compound & space group & case & method & result \\
\hline
Y$_{5}$Ge$_{2}$O$_{12}$ & C2/m & (11$\bar{2}$) slab, terminated by O over GeO$_{4}$, O and 5 Y & r2SCAN & outward displacement of the outermost O atoms relative to the slab centre -0.03 Å \\
LiNbO3-type ZnSnO3 & R3c & (11-20) surface, ending in O over O and O & r2SCAN & outward displacement of the outermost O atoms relative to the slab centre 0.06 Å \\
Mg$_{2}$Ni$_{3}$Si Laves phase & - & (01$\bar{1}$2) slab, terminated by half a layer of NiSi over Mg & r2SCAN & outward displacement of the outermost Ni atoms relative to the slab centre -0.12 Å; outward displacement of the outermost Si atoms relative to the slab centre -0.11 Å \\
Zr$_{2}$V$_{3}$Ru & P6$_{3}$/mmc & (10$\bar{1}$1) slab, terminated by half a layer of Ru over ZrV & r2SCAN & outward displacement of the outermost Ru atoms relative to the slab centre -0.33 Å \\
RhSbS & P213 & (110) surface, ending in S over Rh & r2SCAN & outward displacement of the outermost S atoms relative to the slab centre -0.23 Å \\
LaRh$_{2}$Sn$_{4}$ & Pnma & (101) slab, terminated by Sn over Sn, Sn and 2 La & r2SCAN & outward displacement of the outermost Sn atoms relative to the slab centre 0.01 Å \\
MoRu$_{3}$ & P6$_{3}$/mmc & (0001) slab, terminated by MoRu$_{3}$ over MoRu$_{3}$ & r2SCAN & outward displacement of the outermost Mo atoms relative to the slab centre -0.14 Å; outward displacement of the outermost Ru atoms relative to the slab centre -0.06 Å \\
La$_{2}$CrN$_{4}$ & Pnma & (001) slab, terminated by La over 2 N & r2SCAN & outward displacement of the outermost La atoms relative to the slab centre -0.21 Å \\
Mn2 Si2 Y1 & I4/mmm & (103) face, terminated by Mn over Si & r2SCAN & outward displacement of the outermost Mn atoms relative to the slab centre -0.09 Å \\
Ba$_{3}$Ti$_{2}$S$_{7}$ & I4/mmm & (101) slab, terminated by half a layer of S over TiS, S and Ba & r2SCAN & outward displacement of the outermost S atoms relative to the slab centre 0.08 Å \\
Gd2GeO5 & Pnma & (001) surface, ending in O over Gd & r2SCAN & outward displacement of the outermost O atoms relative to the slab centre 0.03 Å \\
SrBeF4 & P21/c & (010) surface, ending in SrF over F & r2SCAN & outward displacement of the outermost F atoms relative to the slab centre -0.18 Å; outward displacement of the outermost Sr atoms relative to the slab centre -0.37 Å \\
ZnFeIrO$_{6}$ & P$\bar{3}$1c & (0001) slab, terminated by half a layer of Zn over 3 O & r2SCAN & outward displacement of the outermost Zn atoms relative to the slab centre -0.83 Å \\
InTeS & P2$_{1}$/c & (010) slab, terminated by half a layer of S over InTe & r2SCAN+rVV10 & outward displacement of the outermost S atoms relative to the slab centre -0.30 Å \\
Al$_{4}$CON$_{2}$ & I$\bar{4}$2m & (102) slab, terminated by Al$_{4}$CON$_{2}$ over Al$_{4}$CON$_{2}$ & r2SCAN & outward displacement of the outermost C atoms relative to the slab centre 0.16 Å; outward displacement of the outermost N atoms relative to the slab centre -0.03 Å; outward displacement of the outermost O atoms relative to the slab centre -0.16 Å \\
NaNbO$_{2}$F$_{2}$ & P2$_{1}$/c & (100) slab, terminated by F over Na & r2SCAN & outward displacement of the outermost F atoms relative to the slab centre -0.02 Å \\
Sc6GeTe3Se2 & C2/m & (10-1) surface, ending in Sc over 2 Sc & r2SCAN & outward displacement of the outermost Sc atoms relative to the slab centre -0.41 Å \\
Ti$_{3}$C$_{2}$O & C2/m & (131) slab, terminated by Ti$_{3}$C$_{2}$O over Ti$_{3}$C$_{2}$O & r2SCAN & outward displacement of the outermost O atoms relative to the slab centre 0.00 Å; outward displacement of the outermost C atoms relative to the slab centre 0.04 Å \\
V3SiC & Cmcm & (130) surface, ending in Si over V & r2SCAN & outward displacement of the outermost Si atoms relative to the slab centre 0.07 Å \\
Ni$_{2}$Te$_{3}$O$_{8}$ & C2/c & (001) slab, terminated by O over Te & r2SCAN+U & outward displacement of the outermost O atoms relative to the slab centre -0.14 Å \\
AuSnF$_{6}$ & P$\bar{1}$ & (010) slab, terminated by F over F and F & r2SCAN+rVV10 & outward displacement of the outermost F atoms relative to the slab centre -0.02 Å \\
Te & R-3 & (10-11) surface, ending in Te over Te, Te, Te and Te & r2SCAN+rVV10 & outward displacement of the outermost Te atoms relative to the slab centre -0.04 Å \\
SnV$_{2}$O$_{6}$ & P$\bar{3}$1m & (0001) slab, terminated by half a layer of Sn over 3 O & r2SCAN & outward displacement of the outermost Sn atoms relative to the slab centre -0.08 Å \\
La$_{6}$P$_{2}$Se$_{3}$S & C2/m & (100) slab, terminated by La$_{2}$PSe over La$_{2}$SeS & r2SCAN+rVV10 & outward displacement of the outermost La atoms relative to the slab centre -0.15 Å; outward displacement of the outermost P atoms relative to the slab centre 0.02 Å; outward displacement of the outermost Se atoms relative to the slab centre 0.12 Å \\
double perovskite Ba$_{2}$ScNbO$_{6}$ & - & (110) slab, terminated by half a layer of O over half a layer of O and Ba$_{2}$ScNbO$_{2}$ & r2SCAN & outward displacement of the outermost O atoms relative to the slab centre -0.39 Å \\
Mn1 O6 Sr2 W1 & P21/c & (010) face, terminated by O over O & r2SCAN+U & outward displacement of the outermost O atoms relative to the slab centre -0.20 Å \\
SrBi$_{3}$ & Pm$\bar{3}$m & (110) slab, terminated by half a layer of SrBi over 2 Bi & r2SCAN+rVV10 & outward displacement of the outermost Sr atoms relative to the slab centre -0.21 Å; outward displacement of the outermost Bi atoms relative to the slab centre -0.30 Å \\
ScCrPd$_{6}$ & P4/mmm & (112) slab, terminated by ScCrPd$_{6}$ over ScCrPd$_{6}$ & r2SCAN & outward displacement of the outermost Pd atoms relative to the slab centre -0.02 Å; outward displacement of the outermost Sc atoms relative to the slab centre -0.09 Å; outward displacement of the outermost Cr atoms relative to the slab centre -0.09 Å \\
Bi$_{2}$TeO$_{6}$ & Cmce & (131) slab, terminated by 2 O over 3 O & r2SCAN & outward displacement of the outermost O atoms relative to the slab centre -0.17 Å \\
KP & P212121 & (010) surface, ending in K over P and K & r2SCAN+rVV10 & outward displacement of the outermost K atoms relative to the slab centre -0.05 Å \\
triclinic BiNbO$_{4}$ & - & (001) slab, terminated by O over Bi & r2SCAN & outward displacement of the outermost O atoms relative to the slab centre 0.05 Å \\
BaB$_{4}$O$_{7}$ & Pnma & (101) slab, terminated by B$_{2}$O$_{3}$ over BaO$_{2}$ & r2SCAN & outward displacement of the outermost B atoms relative to the slab centre -0.37 Å \\